Simulation summary

When rhombohedral In$_3$B$_2$P$_2$As$_3$ (R3m) is calculated with MACE-MPA-0 (machine-learned potential), the shear modulus (Hill average) is 12.38 GPa, the Young's modulus (Hill average) is 35.03 GPa, the elastic constant C11 is 76.62 GPa, the elastic constant C12 is 63.53 GPa, the elastic constant C13 is 52.77 GPa and the elastic constant C33 is 133.1 GPa.

We ran SevenNet-0 (machine-learned potential) on orthorhombic Ni$_2$W (Immm) and found that its shear modulus (Hill average) is 67.61 GPa, its Young's modulus (Hill average) is 187.7 GPa, its Poisson's ratio (Hill average) is 0.388, its longitudinal speed of sound in a polycrystal is 5.264 km/s, its transverse speed of sound in a polycrystal is 2.250 km/s and its elastic Debye temperature is 326.4 K.

When monoclinic NbAg$_2$LiSe$_3$S (Cm) is calculated with PET-OMat-S (machine-learned potential), the shear modulus (Hill average) is 8.73 GPa, the Young's modulus (Hill average) is 22.38 GPa, the highest zone-centre vibration of the computed cell is 405.3 cm⁻¹, the energy of mixing from LiAg2NbSe4 and LiAg2NbS4 in the P-42m structure is -1.171 meV/atom, the Poisson's ratio (Hill average) is 0.281 and the longitudinal speed of sound in a polycrystal is 2.649 km/s.

When orthorhombic In$_2$CoSr (Cmcm) is calculated with PET-OMat-S (machine-learned potential), the shear modulus (Hill average) is 23.34 GPa, the Young's modulus (Hill average) is 60.08 GPa, the highest zone-centre vibration of the computed cell is 168.1 cm⁻¹, the Poisson's ratio (Hill average) is 0.287, the longitudinal speed of sound in a polycrystal is 3.462 km/s and the transverse speed of sound in a polycrystal is 1.893 km/s.

When BaSrF2 (R-3m) is calculated with PET-MAD-S 1.6 (machine-learned potential), the shear modulus (Hill average) is 19.63 GPa, the Young's modulus (Hill average) is 49.74 GPa, the elastic constant C11 is 62.24 GPa, the elastic constant C12 is 20.38 GPa, the elastic constant C13 is 20.64 GPa and the elastic constant C33 is 73.06 GPa.

We ran EAM (force field) on orthorhombic Mo$_2$Ta (Cmcm) and found that its shear modulus (Hill average) is 100.5 GPa, its Young's modulus (Hill average) is 264.1 GPa, its Poisson's ratio (Hill average) is 0.314, its longitudinal speed of sound in a polycrystal is 5.414 km/s, its transverse speed of sound in a polycrystal is 2.819 km/s and its elastic Debye temperature is 370.2 K.

When orthorhombic SbPO$_4$ (Cmcm) is calculated with SevenNet-l3i5 (machine-learned potential), the shear modulus (Hill average) is 25.73 GPa, the Young's modulus (Hill average) is 63.33 GPa, the Poisson's ratio (Hill average) is 0.230, the longitudinal speed of sound in a polycrystal is 4.201 km/s, the transverse speed of sound in a polycrystal is 2.486 km/s and the elastic Debye temperature is 337.0 K.

We ran DFT (LDA) on cubic PdRb$_2$H$_6$ (Fm-3m) and found that its shear modulus (Hill average) is 7.84 GPa, its Young's modulus (Hill average) is 20.64 GPa, its elastic constant C11 is 28.54 GPa, its elastic constant C12 is 13.90 GPa and its elastic constant C44 is 8.21 GPa.